Calculated properties

At the rev-vdW-DF2 level, the reaction Rh(MeCp)(chd)* → Rh(MeCp)* + chd* on Rh(211) precovered with 11.2 H per nm² (1.78 nm² cell, chd: 1,3-cyclohexadiene) (remark: this method missed its lab check on clean surfaces' barriers; DFT didn't follow the whole path; an earlier saddle may be higher; the clean surface's value is doubtful; it binds differently on the clean surface) shows a change in transition-state energy from the clean surface, with both energies relative to the gas of 1.54 eV. At the r2SCAN level, vacancy-assisted molybdenum migration in IrAl (space group Pm3̄m) (on the Al sublattice, in a pair with one Al vacancy) (remark: not checked against measurements; the ideal crystal is unstable in this method) shows an impurity–vacancy binding energy (positive if attractive) of 0.14 eV. At the PBEsol level, Al migration by the interstitial mechanism in cubic Y2O3 (space group Ia-3) (path: the lowest for long-range travel, charge +1) (remark: a rival form or path lies close; not checked against measurements) shows a migration volume ΔVm = ∂Em/∂P of 6.2 Å3, a biaxial strain sensitivity of the activation energy for migration, (001) plane, tension positive, signed minimum over orientations of -96 meV/%, a biaxial strain sensitivity of the activation energy for migration, (001) plane, tension positive, signed maximum over orientations of 17 meV/%, a minimum strain derivative of the migration barrier over orientations, uniaxial stress along [110] (tensile strain positive) of -117 meV/% and a max. dE_m/dε over orientations (uniaxial stress ∥ [110], tensile ε > 0) of 40 meV/%. According to PBE0-D3(BJ)/SMD//B3LYP-D4 with no outer waters and a literature proton hydration energy, aqueous [Ag(C₂O₄)(H₂O)₂]⁻ ⇌ [Ag(C₂O₄)(OH)]²⁻ + H₂O + H⁺ (ligand, in any protonation state: oxalate) (remark: the same calculation in ωB97M-V/SMD missed its lab check; the method's mean absolute error on like measurements is 4.1 log units) has a pKa (25 °C) of 12.3.